Calculations on a two-dimensional structure of HfSeTe in P3m1 (1-layer slab) with PBE+D3(BJ) yield a workfunction of 4.77 eV.

Calculations on In2Al3Ga3As8 in C2 with PET-OMat-S (machine-learned potential) yield an isotropic shear modulus μ (Hill approximation) of 33.68 GPa, a Hill-averaged Young's modulus of 84.87 GPa, a highest Gamma-point phonon wavenumber of the calculated cell of 340.4 1/cm, a formation energy referenced to the Amm2 phases of InGa<sub>3</sub>As<sub>4</sub> and InAl<sub>3</sub>As<sub>4</sub> of 1.029 meV atom⁻¹, a ν<sub>VRH</sub> of 0.260 and an empirically predicted hardness H<sub>V</sub> of 5.086 GPa.

Calculations on a two-dimensional structure of lead chloride iodide (PbICl) with revPBE (remark: doubtful) yield a conduction band minimum below the vacuum level of 3.76 eV.

With DFT (PBEsol), we obtain for ZrHfO<sub>4</sub> in Pc a calculated VBM–CBM gap of 3.67 eV.

With DFT (PBEsol), we obtain for a (11-20) slab of delafossite LaCuO<sub>2</sub> (thickness t = 5.7 Å) a calculated min. direct gap of 1.757 eV.

With optB88-vdW, we obtain for the V<sub>O</sub><sup>0</sup> defect (site 5 of 6) in Ba<sub>2</sub>SrTi<sub>3</sub>O<sub>9</sub> in Pmm2 (30 atoms per supercell) (remark: doubtful: the moment doesn't fit the electron count, so bands are partly filled on this k-mesh) a M<sub>tot</sub> per cell of 1.383 μB and a maximum spin magnetic moment on a single atom of 0.375 μB.

Calculations on the N<sub>As</sub><sup>0</sup> defect in Ga<sub>3</sub>AlN<sub>2</sub>As<sub>2</sub> in Cmm2 (32 atoms per supercell) with DFT (PBEsol) yield an average nearest-neighbor outward relaxation at the defect site of -0.357 Å and a maximum atomic displacement in the host lattice of 0.395 Å.

Calculations on a two-dimensional structure of PbFCl-type calcium hydride bromide (N = 3 layers) with PBE+D3 yield an IP of 6.78 eV.

With r2SCANh, we obtain for tetragonal lead titanate a calculated maximum bandgap in the neighbourhood of the Fermi energy of 2.767 eV and a calculated highest occupied to lowest unoccupied eigenvalue gap of 2.767 eV.

With DFT (PBE), we obtain for Tl<sub>6</sub>TaNbSe<sub>8</sub> in P-43m a ΔH<sub>f</sub> of -0.60 eV per atom.

With DFT (LDA), we obtain for TiMoSe<sub>2</sub>Te<sub>2</sub> in P3m1 an average DOS within approximately ±0.4 eV of the Fermi level of 0.422 states/eV per atom.

Calculations on the (100) surface of Mg5ZnO6 in C2/m (9.0 Å film) with DFT (PBE) yield a surface energy of 2.05 J m-2.

Calculations on the Ga<sub>As</sub><sup>0</sup> defect (site 2 of 4) in Ga<sub>5</sub>As<sub>4</sub>Sb in Cm (30-atom supercell, elemental reference states) with DFT (LDA) (remark: doubtful: it includes the strain energy of another functional's geometry) yield a formation enthalpy of 1.53 eV.

Calculations on a (110) slab of MoCrAl in I4mm (thickness t = 10.8 Å) with DFT (PBE) (remark: doubtful) yield an average DOS within approximately ±0.2 eV of the Fermi level of 0.838 states/eV per atom.

With MACE-MPA-0 (machine-learned potential), we obtain for the V<sub>Se</sub><sup>0</sup> defect (site 3 of 5) in Cd<sub>6</sub>Se<sub>5</sub>Te in P1 (24-atom supercell, elemental reference states) a formation enthalpy of 2.58 eV.

Calculations on the O<sub>i</sub><sup>0</sup> defect in Sn<sub>3</sub>Ge<sub>3</sub>N<sub>8</sub> in R3 (28-atom supercell, elemental reference states) with DFT (r2SCAN) (remark: doubtful: it includes the strain energy of another functional's geometry) yield a formation enthalpy of -0.40 eV.